DFT results

r²SCAN run on rhombohedral Au2Cu3Y [R3m] finished: magnetic moment per atom = 0.00 μ_B/atom
r2SCAN+rVV10 run on orthorhombic SnHfSe3 [Pnma] finished: magnetic moment per atom = 0.00 μ_B/atom
r²SCAN run on cubic Sm (samarium metal) [Fm-3m] (remark: 4f moments left out) finished: magnetic moment per atom = 0.00 μ_B/atom
r²SCAN run on monoclinic NbLiNa2Si4O12 [P2_1] finished: magnetic moment per atom = 0.00 μ_B/atom
r²SCAN run on cubic Pd2TiMg [Fm-3m] finished: magnetic moment per atom = 0.00 μ_B/atom
r2SCAN+rVV10 run on Tb6YTe8 [Fm-3m] (remark: 4f moments left out) finished: magnetic moment per atom = 0.00 μ_B/atom
r2SCAN+rVV10 run on hexagonal GeNb4Se8 [P6_3mc] finished: magnetic moment per atom = 0.00 μ_B/atom
r2SCAN+rVV10 run on Pt9As8 [Fm-3m] finished: magnetic moment per atom = 0.00 μ_B/atom
r²SCAN run on BaSc2Te4 [Cmcm] finished: magnetic moment per atom = 0.00 μ_B/atom
HSE06+D3 run on tetragonal CdNa2SiSe4 [I-4] finished: magnetic moment per atom = 0.00 μ_B/atom
r²SCAN run on tetragonal TiZrSrBaN4 [P4mm] finished: magnetic moment per atom = 0.00 μ_B/atom
r2SCAN+U run on rhombohedral TiFe8O14 [R3] finished: magnetic moment per atom = 0.29 μ_B/atom
r²SCAN run on hexagonal Au2Ca3C16 [P6/mmm] finished: magnetic moment per atom = 0.00 μ_B/atom
HSE run on SrLaZnNbO6 [P21] finished: magnetic moment per atom = 0.00 μ_B/atom
r²SCAN run on Zr5TiNi6SiAs5 [P21/m] finished: magnetic moment per atom = 0.00 μ_B/atom
r²SCAN run on Ca2LaPI4 [P3m1] finished: magnetic moment per atom = 0.00 μ_B/atom
r²SCAN run on InSnBr4 [C2/m] finished: magnetic moment per atom = 0.00 μ_B/atom
r²SCAN run on RhPd2As6 [Pbca] finished: magnetic moment per atom = 0.00 μ_B/atom
HSE run on tetragonal SnO5S [P4_122] finished: magnetic moment per atom = 0.00 μ_B/atom
r²SCAN run on elpasolite LaNaCs2F6 finished: magnetic moment per atom = 0.00 μ_B/atom
r²SCAN run on Ta3Ru [P4/mmm] finished: magnetic moment per atom = 0.00 μ_B/atom
r²SCAN run on hexagonal Pd2NiHf [P6_3/mmc] finished: magnetic moment per atom = 0.00 μ_B/atom
r²SCAN run on monoclinic PbLi2O2 [C2/c] finished: magnetic moment per atom = 0.00 μ_B/atom
r²SCAN run on tetragonal Pt5Ni2Co2 [P4/mmm] finished: magnetic moment per atom = 0.89 μ_B/atom